r²SCAN run on [1-10] symmetric tilt grain boundary Σ9(114) in fcc rhodium finished: nearest-neighbour Rh–Rh spacing (minimum) = 2.57 Å